Calculated properties

r²SCAN+rVV10 run on free-standing rhombohedral (R3) HfO2(111) slab with 5 cation layers, indexed on a 5.1 × 5.1 × 5.1 Å cell, with 4 H2O taken up on each face per 44 Å² cell, faces named by its polarization as cut (remark: not checked against measurements; the film left that phase as it relaxed, and what it became depends on the search; some molecules are loosely bound and turn easily; sensitive to the arrangement of H) finished: vacuum level of the positively polarized surface relative to the negatively polarized surface = 1.48 eV
r²SCAN+rVV10 run on free-standing (101) slab of polar orthorhombic (Pca21) Hf0.5Zr0.5O2 with 8 cation layers, polar axis c, Hf and Zr in alternate planes, with 1 × (O²⁻ added on the positive face and O²⁻ taken off on the negative face) per 37 Å² cell (remark: not checked against measurements; it may have no barrier to the lower form; only metastable) finished: vacuum level of the positively polarized surface relative to the negatively polarized surface = 2.43 eV, ionisation energy change ΔIE from the bare film (bulk band-edge reference, two-face average) = -0.34 eV
LDA on r²SCAN+rVV10 geometries run on free-standing (111) slab of polar orthorhombic (Pca21) ZrO2 with 5 cation layers, polar c axis, coverage of 3 HCl per 46 Å² on each face (remark: not checked against measurements; it may have no barrier to the lower form; sensitive to the arrangement of H; only metastable) finished: vacuum level of the positively polarized surface relative to the negatively polarized surface = -1.83 eV
r²SCAN+rVV10 run on a free-standing (0001) film of 6 cation layers cut from wurtzite (P63mc) GaN, 2×2 cell, with 3 × (F⁻ added on the positive face and H⁺ added on the negative face) per 35 Å² cell (remark: not checked against measurements; sensitive to the arrangement of H) finished: vacuum level of the positively polarized surface relative to the negatively polarized surface = 3.37 eV
r²SCAN on r²SCAN+rVV10 geometries run on substrate-free film of 6 cation layers cut parallel to (0001) from a wurtzite-type ZnO crystal (P63mc), 2×2 cell (36 Å²), adsorbed ion pairs at 2 per cell, Cl⁻ on the positive face, H⁺ on the negative face (remark: not checked against measurements; sensitive to the arrangement of H) finished: vacuum level of the positively polarized surface relative to the negatively polarized surface = 2.45 eV